DFT results

Crystal, Space group, System, Method, Theoretical band gap E_g [eV]
InBa3O4F, I4/mcm, -, PBEsol, 3.20
In3Ga2As4Sb, R3m, at 3 GPa, HSE06, 0.00
Ba2PbSnSe3S, Pm, +1% uniaxial strain along [001], DD-r²SCANH, 2.13
NiCo3Ta2, R-3m, -, HSE06, 0.00
scheelite-type BaWO4, I41/a, "-3% biaxial strain in the (001) plane, other dimensions held", GW (G₀W₀@HSE06), 7.51
W3MoSe8, P-6m2, -, HSE06, 1.45
RhLa2Se, R-3m, -, HSE06, 0.00
Bi2ScSbS6, P1, +1.2% [001] uniaxial strain, DD-RSH-CAM, 2.47
Be2Cd2STe3, P3m1, -, PBEsol, 0.42
Al2BeTe3Se, P1, +3% [100] uniaxial strain, PBEsol, 1.55
Pd3W2Nb, P4/mmm, -, r2SCAN, 0.00
Sr3STe2, P-3m1, -, GLLB-SC, 3.48